crystal; space group; method; calculated band gap [eV]
Cs₃NaPu₂O₉; P-3m1; HSE; 2.72
BiMn₃(BO₃)₄; C2; HSE; 2.85
Pt₂AgAu; R3m; HSE; 0.00
Mg12ZnGa3; P4/mmm; r²SCAN; 0.00
K₈Bi₂Se; Immm; HSE; 0.69
C₈H₈Cl₃N₃O₄S₂; P-1; HSE; 4.31
MgIn12Ga7; R-3; r²SCAN; 0.00
KLiPa₂S₅; I4/mcm; HSE; 0.83
1T-MnSe₂; -; HSE; 0.00
PaPu₂F₁₁; Ibam; r2SCAN+U; 0.24
BaPtGe2Si; I4mm; HSE; 0.00
C₁₂H₁₃BF₂O₄; P-1; HSE; 3.49